First-principles data

r²SCAN+rVV10 predicts that the band of the O-H stretch of hydrogen-bonded OH bonded to Si (one mode per cell) at the reacting site before the step O-Hf(OMe)3* → O-HfH(OMe)2* + H2C=O (earlier: Hf(OMe)4 monomer binds at O-H and loses OMe as MeOH) on Q³ α-cristobalite SiO2(101) surface (4.9 SiOH nm⁻²) (1.6 nm² cell) (remark: such values missed their lab check in r2SCAN+rVV10; rough for a hydrogen-bonded group) has an anharmonic frequency (Morse estimate) of 3121 cm⁻¹.
r²SCAN+rVV10 predicts that the band of the O-H stretch of hydrogen-bonded OH bonded to Si (one mode per cell) at the reacting site after the step O-SiH3* + H2O → O-SiH2(OH)* + H2 (earlier: SiH3(NiPr2) binds at O-H and loses NiPr2 as HNiPr2) on a-InGaZnO4 (6.9 OH/nm²) (1.2 nm² cell) (remark: such values missed their lab check in r2SCAN+rVV10; one small patch, and a learned potential made the glass; the product may have lower forms; rough for a hydrogen-bonded group) has an anharmonic frequency (Morse estimate) of 2747 cm⁻¹.